Relaxed structures from a DFT study of these cases:
- an O vacancy with added NH near the interface of amorphous Al2O3 on ZnO(11-20)
- an O vacancy near the interface of amorphous Al2O3 on ZnO(11-20)

They can include metastable forms and reference structures, such as a clean host or a free molecule. Learned potentials proposed many of the starting structures, and made any amorphous part.

A periodic cell (Al50HNO138Zn64, charge -2), relaxed in r2SCAN:
254
Lattice="11.2082 0 0 0 10.4233 0 0 0 24.4161" pbc="T T T"
Zn 7.537 2.725 0.264
O 3.939 7.18 0.503
O 9.666 1.754 0.585
O 7.541 4.67 0.623
Zn 3.823 5.184 0.631
O 7.559 10.088 0.57
Zn 9.552 10.223 0.601
O 3.789 2.1 0.841
Zn 1.872 2.648 0.803
O 1.865 4.644 0.751
O 9.468 7.315 0.838
Zn 1.998 7.939 0.787
Zn 7.632 7.981 0.831
O 1.986 9.846 0.753
Zn 3.73 0.095 0.954
Zn 9.293 5.29 0.967
O 6.742 2.118 2.14
Zn 6.647 5.222 2.226
Zn 6.735 0.16 2.299
Zn 10.352 2.534 2.26
O 10.411 4.532 2.349
O 4.74 4.663 2.272
O 6.684 7.218 2.335
Zn 4.83 7.822 2.265
O 4.888 9.812 2.317
O 10.39 9.787 2.326
Zn 1.042 10.412 2.34
O 1.041 1.975 2.376
Zn 4.894 2.701 2.401
O 1.132 7.196 2.418
Zn 10.487 7.835 2.442
Zn 1.035 5.244 2.485
Zn 7.617 2.628 3.844
O 3.916 1.964 3.926
O 9.472 1.962 3.909
O 7.587 4.601 3.879
O 3.915 7.205 3.891
O 7.618 9.794 3.868
Zn 2.038 2.568 3.979
O 2.037 4.547 3.989
Zn 3.885 5.23 3.958
Zn 9.463 5.168 3.996
O 9.488 7.147 3.978
Zn 2.055 7.837 4.03
Zn 7.624 7.809 3.962
O 2.039 9.806 3.951
Zn 3.917 10.405 3.96
Zn 9.485 10.41 3.962
O 6.716 1.947 5.48
Zn 10.432 2.548 5.532
O 4.83 4.554 5.545
Zn 6.702 5.177 5.535
Zn 4.843 7.78 5.55
O 4.855 9.755 5.548
Zn 6.721 10.39 5.528
O 1.095 1.933 5.577
Zn 4.85 2.575 5.557
O 10.442 4.526 5.568
Zn 1.099 5.161 5.619
O 1.106 7.14 5.605
O 6.706 7.154 5.571
Zn 10.442 7.766 5.587
O 10.437 9.745 5.554
Zn 1.095 10.38 5.582
Zn 7.653 2.531 7.113
O 7.647 4.51 7.137
O 7.653 9.724 7.135
O 3.92 1.919 7.162
O 9.516 1.893 7.156
Zn 2.049 2.541 7.184
O 2.053 4.517 7.217
Zn 9.518 5.127 7.202
Zn 3.917 5.153 7.185
O 3.919 7.13 7.171
O 9.511 7.104 7.191
Zn 7.647 7.747 7.191
Zn 2.05 7.751 7.222
O 2.046 9.728 7.181
Zn 9.521 10.338 7.202
Zn 3.914 10.363 7.162
Zn 6.722 5.131 8.747
O 1.138 1.899 8.823
O 6.744 1.889 8.761
Zn 4.884 2.539 8.753
Zn 10.466 2.476 8.76
O 4.849 4.517 8.818
O 10.476 4.455 8.804
Zn 1.127 5.116 8.841
O 6.722 7.106 8.836
Zn 4.858 7.748 8.781
Zn 10.475 7.723 8.777
O 4.86 9.723 8.773
O 10.457 9.7 8.832
Zn 1.109 10.341 8.793
Zn 6.735 10.33 8.762
O 1.135 7.096 8.859
Zn 7.706 2.509 10.333
O 7.675 4.493 10.348
Zn 3.893 10.363 10.347
O 9.551 1.803 10.399
O 3.977 1.926 10.391
Zn 2.111 2.547 10.385
Zn 9.582 5.03 10.429
Zn 3.913 5.129 10.423
O 9.567 7.038 10.38
O 3.952 7.107 10.425
Zn 2.084 7.727 10.439
Zn 7.696 7.685 10.42
O 7.688 9.649 10.352
O 2.04 9.694 10.397
O 2.035 4.529 10.499
Zn 9.563 10.231 10.508
Zn 10.577 2.343 11.946
O 4.903 9.748 11.941
O 6.788 1.83 12.028
Zn 4.886 2.492 12.04
Zn 6.772 5.058 12.015
Zn 4.86 7.747 12.039
Zn 6.797 10.228 12.005
O 1.259 1.783 12.051
O 10.532 4.304 12.095
O 4.883 4.51 12.107
Zn 10.481 7.628 12.061
Zn 1.175 10.212 12.102
Zn 1.144 5.112 12.207
O 1.238 7.158 12.247
O 10.493 9.61 12.206
H 8.789 6.126 12.266
O 6.692 7.075 12.255
N 9.2 6.518 13.11
O 8.008 4.109 13.157
O 8.001 9.335 13.244
O 2.629 9.437 13.235
O 9.321 1.525 13.432
O 3.693 1.621 13.36
Al 7.76 2.421 13.414
O 2.465 4.173 13.392
O 3.761 6.792 13.426
Al 2.122 2.413 13.531
Al 4.129 10.335 13.514
Al 4 5.031 13.619
Al 7.797 7.621 13.6
Al 2.297 7.769 13.588
Al 9.695 4.784 13.686
Al 9.588 9.943 13.897
O 0.643 2.821 14.404
O 0.221 5.504 14.393
O 5.465 9.989 14.525
O 11.103 0.24 14.624
O 6.804 1.98 14.82
O 9.93 8.312 14.811
Al 10.424 1.932 14.86
O 4.909 4.201 14.875
O 9.551 3.667 15.104
O 1.365 8.106 15.108
Al 11.15 7.053 15.153
Al 6.79 0.243 15.374
Al 1.303 4.304 15.363
O 7.501 7.372 15.365
O 8.561 10.365 15.546
O 2.762 5.556 15.705
Al 1 9.849 15.73
O 2.436 0.342 15.82
Al 6.173 3.216 15.943
O 2.478 3.038 16.023
Al 3.8 4.155 16.307
O 6.864 4.868 16.262
O 4.969 7.712 16.341
Al 8.981 7.837 16.271
Al 6.307 6.541 16.444
O 10.157 1.802 16.63
O 10.293 6.675 16.649
Al 9.957 3.553 16.822
Al 3.154 1.534 16.912
O 0.328 4.378 16.912
O 4.703 2.68 16.953
Al 3.432 6.752 16.98
O 6.347 0.075 17.073
Al 9.449 0.185 17.109
O 11.08 9.716 17.22
O 7.312 2.761 17.349
O 4.538 5.385 17.507
Al 5.02 9.151 17.621
O 1.716 6.809 17.743
O 8.704 8.791 17.706
O 3.968 0.107 17.919
Al 7.416 4.584 17.93
Al 0.158 5.915 18
O 7.18 6.575 18.031
Al 7.015 1.279 18.226
O 9.184 4.449 18.174
O 3.852 7.924 18.4
O 2.143 1.605 18.505
O 8.664 0.745 18.635
O 2.771 4.171 18.916
Al 7.573 8.087 18.883
Al 11.091 9.03 18.875
Al 1.315 3.067 19.13
Al 4.498 4.503 19.067
O 10.67 7.309 19.147
O 6.129 9.1 19.148
Al 2.828 0.143 19.233
O 6.255 4.168 19.246
Al 2.347 7.661 19.154
O 1.619 9.25 19.322
O 10.851 2.405 19.375
O 0.377 4.769 19.437
Al 9.957 3.967 19.772
O 6.278 1.486 19.919
Al 9.674 1.274 20.097
O 10.377 9.96 20.2
O 8.632 2.786 20.32
Al 5.716 10.265 20.443
Al 6.961 3.141 20.543
O 2.187 6.66 20.506
O 8.144 7.743 20.504
Al 2.316 4.824 20.694
Al 9.783 6.968 20.673
O 3.916 10.305 20.684
O 4.188 4.75 20.809
O 1.746 3.064 20.904
O 9.458 5.24 20.933
O 6.87 4.399 21.818
O 11.034 7.653 21.773
O 6.647 9.67 21.827
O 1.379 0.177 22.028
O 10.138 1.188 21.971
Al 10.877 9.942 21.962
Al 5.283 5.101 22.127
O 5.457 6.862 22.141
Al 7.101 7.806 22.121
Al 1.641 1.981 22.226
Al 1.601 7.116 22.16
O 1.816 5.294 22.381
Al 3.134 10.128 22.364
O 2.931 8.29 22.539
Al 8.639 4.958 22.55
O 3.298 1.593 22.723
O 8.487 6.82 22.778
O 8.781 3.299 23.096
Al 10.117 2.276 23.377
Al 4.581 7.943 23.412
O 10.157 9.243 23.438
O 0.666 2.773 23.509
O 4.616 4.187 23.508
O 6.125 1.597 23.588
O 10.29 5.338 23.605
Al 10.221 7.387 23.566
O 4.52 9.827 23.574
Al 6.359 10.188 23.596
Al 4.556 2.412 23.672
Al 0.832 5.113 23.793
O 6.394 8.268 23.8
O 0.868 7.015 23.922

A periodic cell (Al50HNO138Zn64, charge +1, net moment 1 μB), relaxed in r2SCAN:
254
Lattice="11.2082 0 0 0 10.4233 0 0 0 24.4161" pbc="T T T"
Zn 7.516 2.719 0.255
O 3.935 7.174 0.515
O 9.696 1.748 0.59
Zn 3.821 5.174 0.619
O 7.563 10.07 0.584
Zn 9.557 10.217 0.594
O 7.545 4.632 0.695
O 3.782 2.093 0.85
Zn 1.864 2.631 0.798
O 1.861 4.627 0.758
O 9.464 7.295 0.843
Zn 1.981 7.923 0.771
Zn 7.629 7.953 0.821
O 1.992 9.825 0.804
Zn 3.738 0.085 0.935
Zn 9.304 5.265 0.955
O 6.728 2.103 2.19
Zn 4.822 7.821 2.249
Zn 6.732 0.146 2.294
Zn 10.347 2.535 2.262
O 4.728 4.664 2.287
Zn 6.637 5.223 2.255
O 4.879 9.812 2.334
O 10.383 9.785 2.347
O 1.041 1.979 2.397
Zn 4.883 2.698 2.397
O 10.406 4.533 2.382
O 1.12 7.193 2.434
O 6.679 7.221 2.358
Zn 10.476 7.829 2.434
Zn 1.032 10.413 2.353
Zn 1.035 5.24 2.472
O 9.478 1.978 3.94
Zn 7.618 2.642 3.853
O 7.583 4.614 3.927
O 3.908 7.219 3.901
O 7.616 9.805 3.89
Zn 9.482 0 3.962
O 3.911 1.982 3.954
Zn 2.031 2.583 3.987
O 2.024 4.564 4.012
Zn 3.873 5.242 3.955
Zn 9.46 5.182 4.006
O 9.483 7.162 4.002
Zn 2.044 7.85 4.023
Zn 7.619 7.819 3.968
O 2.033 9.82 3.986
Zn 3.907 10.42 3.951
O 6.721 1.979 5.518
Zn 10.438 2.577 5.548
Zn 4.839 7.809 5.534
Zn 6.715 10.421 5.522
O 1.103 1.962 5.617
Zn 4.851 2.603 5.565
O 4.822 4.582 5.559
O 10.431 4.555 5.606
Zn 1.088 5.187 5.627
Zn 6.694 5.205 5.56
O 1.097 7.167 5.621
O 6.701 7.184 5.604
Zn 10.434 7.793 5.595
O 4.85 9.785 5.557
O 10.435 9.774 5.576
Zn 1.092 10.408 5.597
Zn 7.671 2.578 7.128
O 7.659 9.761 7.129
O 9.535 1.937 7.197
O 3.929 1.954 7.189
Zn 2.056 2.572 7.224
O 2.04 4.549 7.237
O 7.641 4.556 7.175
Zn 3.904 5.183 7.186
Zn 9.516 5.162 7.238
O 9.5 7.142 7.213
O 3.91 7.162 7.163
Zn 2.038 7.78 7.229
Zn 7.641 7.786 7.215
O 2.048 9.759 7.204
Zn 3.908 10.399 7.157
Zn 9.526 10.38 7.213
Zn 6.739 10.392 8.731
O 6.776 1.947 8.792
Zn 10.491 2.527 8.803
Zn 4.902 2.567 8.778
O 4.859 4.543 8.803
Zn 6.724 5.182 8.787
Zn 4.859 7.791 8.75
Zn 10.454 7.755 8.799
O 10.476 9.732 8.832
O 4.87 9.766 8.769
Zn 1.125 10.38 8.819
O 1.163 1.935 8.881
O 10.45 4.505 8.858
Zn 1.113 5.128 8.869
O 1.105 7.113 8.853
O 6.72 7.161 8.887
Zn 7.762 2.611 10.344
O 3.905 7.095 10.343
O 7.746 9.693 10.277
Zn 3.894 10.394 10.347
O 4.003 1.947 10.419
O 7.66 4.589 10.406
Zn 3.917 5.106 10.414
O 9.538 7.072 10.412
Zn 2.043 7.738 10.436
O 2.055 9.706 10.413
O 9.6 1.86 10.451
Zn 2.121 2.536 10.499
O 2.045 4.523 10.498
Zn 9.574 5.074 10.527
Zn 7.706 7.748 10.47
Zn 9.614 10.292 10.512
Zn 6.865 10.377 11.844
Zn 4.749 7.719 11.931
O 4.984 9.748 11.899
O 6.817 1.916 12.001
Zn 10.687 2.327 12.024
Zn 10.491 7.642 12.043
Zn 4.893 2.52 12.079
O 10.556 4.303 12.113
O 4.936 4.541 12.08
Zn 6.82 5.178 12.116
O 1.37 1.749 12.181
Zn 1.187 5.06 12.242
O 1.241 7.134 12.223
O 10.51 9.608 12.191
Zn 1.213 10.214 12.158
O 6.585 7.205 12.442
O 8.043 4.16 13.188
N 9.41 6.509 13.216
H 8.454 6.839 13.226
O 2.722 9.366 13.203
O 7.966 9.435 13.178
O 9.327 1.541 13.422
Al 7.787 2.458 13.412
O 2.522 4.112 13.37
O 3.754 6.765 13.414
O 3.836 1.55 13.45
Al 4.214 10.257 13.473
Al 4.027 5.009 13.583
Al 2.283 7.727 13.584
Al 9.748 4.719 13.733
Al 2.238 2.35 13.808
Al 6.822 8.304 13.88
Al 9.568 9.903 13.877
O 0.6 2.823 14.39
O 0.256 5.481 14.403
O 5.68 9.682 14.416
O 11.087 0.193 14.606
O 6.741 1.965 14.761
O 9.871 8.259 14.787
Al 10.416 1.891 14.871
O 4.935 4.225 14.863
O 9.54 3.627 15.146
O 1.333 8.092 15.076
Al 11.12 7.03 15.152
Al 6.824 0.294 15.396
Al 1.284 4.29 15.366
O 7.329 7.441 15.361
O 8.557 10.368 15.518
O 2.436 0.348 15.701
Al 0.993 9.827 15.723
O 2.547 2.95 15.775
O 2.723 5.503 15.751
Al 6.181 3.222 15.934
O 6.901 4.859 16.245
Al 8.886 7.739 16.233
Al 3.799 4.131 16.273
O 4.883 7.713 16.313
Al 6.188 6.474 16.495
O 10.172 1.737 16.637
O 10.242 6.609 16.624
Al 3.17 1.483 16.867
O 4.683 2.667 16.925
Al 9.983 3.484 16.859
O 0.369 4.306 16.938
O 6.283 0.095 17.033
Al 3.388 6.726 16.993
Al 9.447 0.117 17.109
O 11.098 9.676 17.21
O 7.316 2.727 17.313
O 4.605 5.397 17.443
O 8.683 8.774 17.637
Al 4.987 9.098 17.648
O 1.688 6.832 17.739
O 3.904 0.04 17.86
Al 7.451 4.567 17.912
Al 0.139 5.903 18.005
O 7.186 6.581 18.001
Al 7.011 1.261 18.222
O 9.209 4.427 18.173
O 2.147 1.613 18.422
O 3.876 7.847 18.441
O 8.654 0.708 18.623
O 2.796 4.18 18.817
Al 7.583 8.09 18.866
Al 11.108 9.013 18.878
Al 4.519 4.513 19.036
Al 1.322 3.075 19.077
O 10.65 7.299 19.132
O 6.136 9.116 19.122
Al 2.812 0.161 19.219
O 6.272 4.159 19.212
Al 2.348 7.658 19.169
O 10.858 2.397 19.349
O 1.63 9.251 19.32
O 0.399 4.763 19.441
Al 9.971 3.952 19.781
O 6.273 1.483 19.902
Al 9.679 1.26 20.083
O 10.384 9.95 20.192
O 8.637 2.772 20.308
Al 5.719 10.264 20.444
Al 6.965 3.136 20.526
O 2.169 6.649 20.505
O 8.136 7.737 20.492
Al 2.309 4.819 20.67
Al 9.775 6.962 20.672
O 3.914 10.316 20.659
O 1.789 3.043 20.846
O 4.184 4.745 20.771
O 9.463 5.229 20.926
O 6.862 4.389 21.802
O 11.028 7.637 21.773
O 6.638 9.661 21.829
O 1.381 0.182 22.02
O 10.142 1.187 21.966
Al 10.879 9.94 21.963
Al 5.271 5.091 22.106
O 5.447 6.852 22.141
Al 7.093 7.793 22.116
Al 1.65 1.991 22.198
Al 1.595 7.095 22.163
Al 3.132 10.124 22.347
O 1.82 5.268 22.37
Al 8.636 4.946 22.53
O 2.921 8.283 22.54
O 3.296 1.59 22.725
O 8.48 6.805 22.774
O 8.764 3.292 23.108
Al 10.114 2.277 23.371
Al 4.571 7.932 23.409
O 10.171 9.232 23.447
O 0.67 2.802 23.485
O 4.614 4.182 23.502
O 6.121 1.585 23.625
O 10.285 5.317 23.606
Al 10.224 7.37 23.562
O 4.513 9.82 23.573
Al 6.359 10.174 23.602
Al 4.551 2.406 23.674
Al 0.83 5.059 23.774
O 6.387 8.258 23.805
O 0.866 6.981 23.923

A periodic cell (Al50HNO138Zn64, charge +1, net moment 1 μB), relaxed in r2SCAN:
254
Lattice="11.2082 0 0 0 10.4233 0 0 0 24.4161" pbc="T T T"
Zn 7.53 2.713 0.254
O 3.94 7.174 0.514
O 9.689 1.751 0.588
Zn 3.829 5.174 0.621
O 7.567 10.066 0.591
Zn 9.559 10.218 0.596
O 7.553 4.624 0.702
O 3.786 2.091 0.846
Zn 1.87 2.632 0.797
O 1.87 4.63 0.758
O 9.47 7.294 0.843
Zn 1.989 7.923 0.776
Zn 7.634 7.949 0.823
O 1.998 9.825 0.804
Zn 3.743 0.083 0.934
Zn 9.309 5.263 0.947
O 6.728 2.094 2.188
Zn 6.733 0.139 2.3
Zn 10.348 2.533 2.259
O 4.733 4.659 2.289
Zn 6.641 5.216 2.256
Zn 4.826 7.815 2.254
O 4.88 9.805 2.334
O 10.385 9.783 2.348
O 1.041 1.976 2.39
Zn 4.886 2.693 2.395
O 10.411 4.53 2.377
O 1.125 7.19 2.436
O 6.682 7.213 2.357
Zn 10.481 7.827 2.434
Zn 1.035 10.411 2.351
Zn 1.04 5.238 2.471
Zn 7.618 2.631 3.848
O 3.908 1.972 3.945
O 9.477 1.97 3.933
O 7.588 4.603 3.926
O 3.913 7.212 3.907
O 7.615 9.796 3.897
Zn 2.031 2.576 3.981
O 2.029 4.556 4.008
Zn 3.877 5.235 3.956
Zn 9.463 5.175 3.999
O 9.488 7.155 4
Zn 2.049 7.844 4.026
Zn 7.623 7.811 3.966
O 2.032 9.813 3.984
Zn 3.907 10.41 3.952
Zn 9.481 10.416 3.963
O 6.715 1.961 5.505
Zn 10.434 2.567 5.541
Zn 4.841 7.797 5.546
Zn 6.711 10.403 5.532
O 1.097 1.953 5.605
Zn 4.848 2.589 5.556
O 10.435 4.545 5.598
O 4.824 4.569 5.561
Zn 1.091 5.18 5.619
Zn 6.696 5.193 5.555
O 1.103 7.159 5.624
O 6.703 7.169 5.596
Zn 10.44 7.785 5.594
O 4.845 9.772 5.558
O 10.428 9.765 5.58
Zn 1.086 10.399 5.592
Zn 7.661 2.552 7.115
O 7.647 9.743 7.147
O 3.918 1.94 7.171
O 9.525 1.921 7.185
Zn 2.048 2.561 7.211
O 2.043 4.539 7.228
O 7.646 4.531 7.167
Zn 3.907 5.173 7.186
Zn 9.516 5.152 7.224
O 3.916 7.149 7.179
O 9.51 7.129 7.212
Zn 2.046 7.774 7.232
Zn 7.646 7.767 7.205
O 2.036 9.751 7.2
Zn 3.902 10.383 7.161
Zn 9.512 10.364 7.217
O 6.745 1.913 8.761
Zn 10.477 2.512 8.787
Zn 4.88 2.556 8.76
O 4.856 4.537 8.816
O 10.447 4.492 8.849
Zn 1.104 5.13 8.842
Zn 6.73 5.141 8.774
Zn 10.472 7.749 8.797
Zn 4.858 7.764 8.786
O 4.854 9.737 8.767
O 10.448 9.723 8.845
Zn 1.098 10.372 8.806
Zn 6.722 10.352 8.763
O 1.145 1.929 8.861
O 1.126 7.111 8.866
O 6.726 7.117 8.858
Zn 7.736 2.481 10.323
O 7.693 9.698 10.345
Zn 3.88 10.37 10.345
O 9.589 1.829 10.432
O 3.975 1.931 10.382
O 7.684 4.471 10.396
Zn 3.884 5.143 10.4
O 3.938 7.119 10.416
O 9.546 7.067 10.4
Zn 7.697 7.738 10.434
O 2.024 9.719 10.401
Zn 2.102 2.515 10.48
O 2.025 4.511 10.475
Zn 9.563 5.09 10.492
Zn 2.068 7.756 10.451
Zn 9.578 10.249 10.539
Zn 6.698 5.147 11.907
O 4.91 9.755 11.914
O 6.788 1.868 12.01
Zn 10.639 2.35 11.99
Zn 4.856 2.499 12.043
Zn 4.827 7.768 12.046
Zn 6.79 10.24 12.012
O 10.5 4.332 12.129
O 4.854 4.517 12.071
Zn 10.443 7.601 12.083
Zn 1.176 10.235 12.138
O 1.3 1.789 12.167
Zn 1.199 5.093 12.174
O 1.22 7.142 12.225
O 6.694 7.093 12.214
O 10.493 9.594 12.216
N 9.239 6.537 13.248
O 8.01 9.31 13.198
O 2.651 9.412 13.191
O 3.737 1.621 13.377
O 9.287 1.608 13.405
Al 7.698 2.389 13.433
O 2.452 4.179 13.408
O 7.71 4.193 13.357
O 3.745 6.784 13.413
Al 4.135 10.329 13.505
Al 3.995 5.025 13.598
Al 7.762 7.611 13.588
Al 2.278 7.762 13.574
Al 2.177 2.392 13.788
Al 9.94 4.877 13.763
Al 9.562 9.906 13.91
H 7.511 4.544 14.25
O 0.554 2.9 14.389
O 0.296 5.592 14.422
O 5.493 9.952 14.479
O 11.061 0.249 14.6
Al 10.381 1.941 14.838
O 6.758 1.965 14.832
O 9.871 8.269 14.835
O 4.921 4.226 14.862
O 9.507 3.764 15.094
O 1.358 8.161 15.095
Al 11.168 7.111 15.236
Al 1.325 4.347 15.349
O 7.428 7.32 15.33
Al 6.77 0.222 15.385
O 8.546 10.39 15.498
O 2.404 0.432 15.66
O 2.753 5.552 15.747
Al 0.986 9.893 15.71
O 2.533 2.997 15.775
Al 6.141 3.174 15.985
O 6.905 4.828 16.203
Al 3.796 4.16 16.283
O 4.936 7.72 16.332
Al 8.892 7.709 16.302
Al 6.227 6.483 16.443
O 10.115 1.819 16.591
O 10.277 6.63 16.667
Al 9.991 3.571 16.806
Al 3.161 1.508 16.854
O 4.652 2.681 16.947
O 0.379 4.362 16.904
Al 3.434 6.758 17.002
O 6.327 0.077 17.075
Al 9.435 0.163 17.08
O 11.091 9.733 17.2
O 7.279 2.74 17.36
O 4.62 5.399 17.451
Al 5.015 9.124 17.627
O 1.713 6.847 17.734
O 8.688 8.792 17.655
O 3.896 0.046 17.817
Al 7.447 4.565 17.903
Al 0.179 5.919 18.022
O 7.232 6.579 17.955
Al 7.032 1.253 18.242
O 9.207 4.434 18.156
O 2.156 1.625 18.421
O 3.885 7.879 18.441
O 8.683 0.73 18.618
O 2.802 4.193 18.831
Al 7.58 8.089 18.868
Al 11.105 9.042 18.868
Al 4.526 4.525 19.045
Al 1.336 3.076 19.097
O 10.677 7.32 19.137
O 6.136 9.105 19.14
Al 2.829 0.164 19.197
O 6.28 4.189 19.226
Al 2.356 7.677 19.168
O 1.631 9.269 19.305
O 10.875 2.4 19.359
O 0.403 4.763 19.429
Al 9.975 3.955 19.764
O 6.287 1.482 19.917
Al 9.693 1.269 20.087
O 10.387 9.957 20.198
O 8.646 2.781 20.302
Al 6.975 3.144 20.525
O 2.173 6.658 20.499
O 8.141 7.728 20.488
Al 5.729 10.261 20.451
O 3.921 10.32 20.646
Al 2.328 4.829 20.68
Al 9.789 6.971 20.666
O 4.194 4.752 20.781
O 1.801 3.055 20.859
O 9.476 5.236 20.915
O 6.875 4.393 21.806
O 11.035 7.643 21.776
O 6.65 9.659 21.834
O 1.389 0.185 22.023
O 10.149 1.192 21.969
Al 10.886 9.944 21.966
Al 5.284 5.093 22.114
O 5.455 6.854 22.143
Al 7.1 7.792 22.118
Al 1.659 1.992 22.203
Al 1.602 7.105 22.162
Al 3.142 10.127 22.339
O 1.834 5.28 22.373
Al 8.651 4.95 22.52
O 2.932 8.288 22.535
O 3.309 1.591 22.719
O 8.488 6.806 22.774
O 8.777 3.3 23.105
Al 10.122 2.281 23.372
Al 4.578 7.934 23.41
O 10.175 9.236 23.448
O 0.68 2.8 23.489
O 4.625 4.181 23.505
O 6.132 1.583 23.627
O 10.297 5.323 23.601
Al 10.23 7.374 23.563
O 4.521 9.821 23.57
Al 6.367 10.173 23.606
Al 4.562 2.405 23.674
Al 0.841 5.071 23.776
O 6.393 8.256 23.809
O 0.874 6.989 23.924
